tetragonal LaMn₂AlGaC (P4mm, #99) by r²SCAN (remark: doubtful) → bulk modulus 108 GPa
rhombohedral Na₂CdSnCl₆ (R3, #146) by PET-MAD-S 1.6 (machine-learned potential) → bulk modulus 28 GPa
Ta3TiCN3 (P4mm) by PET-OMAD-S (machine-learned potential) → bulk modulus 292 GPa
tetragonal Sr₂ZnS₂F₂ (P4̄m2, #115) by SevenNet-l3i5 (machine-learned potential) → bulk modulus 60 GPa
orthorhombic CaLaIrCu (Amm2, #38) by PBEsol → bulk modulus 67 GPa
trigonal CsAgHfF₆ (P312, #149) by PBEsol → bulk modulus 20 GPa
tetragonal Ir₂NiGa (P4/mmm, #123) by PBEsol → bulk modulus 277 GPa
orthorhombic Ti₄Ru₃Cu (Pmmm, #47) by PBEsol → bulk modulus 208 GPa
In3Al2P5 (I-4m2) by r²SCAN → bulk modulus 77 GPa
cubic RbPN₂ (Fd3̄m, #227) by rVV10 → bulk modulus 167 GPa
orthorhombic Hf₂W₂CN₂ (Imm2, #44) by MACE-MPA-0 (machine-learned potential) → bulk modulus 271 GPa
orthorhombic Zr₄Ag₃AuZn₄ (Imm2, #44) by PBEsol → bulk modulus 123 GPa
HfRu2In (P4/mmm) by PBEsol → bulk modulus 204 GPa
monoclinic K₂CdSnS₄ (C2, #5) by PBEsol → bulk modulus 23 GPa
rhombohedral CaPdAuZn (R3m, #160) by PET-MAD-S 1.6 (machine-learned potential) → bulk modulus 60 GPa
monoclinic InAlGa₂S₆ (Cm, #8) by MACE-MPA-0+D3(BJ) (machine-learned potential) → bulk modulus 72 GPa
orthorhombic Ti₂VC₃ (Immm, #71) by HSE06 → bulk modulus 299 GPa
rhombohedral TaNbW₂C₃ (R3m, #160) by PBEsol → bulk modulus 314 GPa
monoclinic ordered TaSi₀.₅Ge₁.₅ (Cm, #8) by PBEsol → bulk modulus 170 GPa
In3Ga2Al2N7 (I-4m2) by PET-OMAD-S (machine-learned potential) → bulk modulus 162 GPa
hexagonal La₂Ni₂GeSi (P6̄m2, #187) by LDA → bulk modulus 104 GPa
monoclinic Ti₃WAl₄ (C2, #5) by PBEsol → bulk modulus 138 GPa
tetragonal SrCdZnSi₂ (I4̄m2, #119) by PBEsol → bulk modulus 67 GPa
orthorhombic TiNb₃ (Immm, #71) by PBEsol → bulk modulus 162 GPa
ScYN2 (Pmmn) by PBEsol → bulk modulus 188 GPa
cubic Cu₃Ti (Fm3̄m, #225) by PET-OMat-S (machine-learned potential) → bulk modulus 138 GPa
tetragonal Zr₄Ru (I4/m, #87) by PET-MAD-S 1.6 (machine-learned potential) → bulk modulus 92 GPa
orthorhombic ordered AlP₀.₂₅As₀.₇₅ (Pmm2, #25) by AM05 → bulk modulus 74 GPa
Fe2SnGe (Fm-3m) by r²SCAN → bulk modulus 184 GPa
MgTi2Rh3 (P4/mmm) by PBEsol → bulk modulus 164 GPa
monoclinic Rb₃Cr₃Te₅S (Cm, #8) by PBEsol → bulk modulus 38 GPa
monoclinic ScCuSnS₃ (P2₁/m, #11) by PBEsol → bulk modulus 50 GPa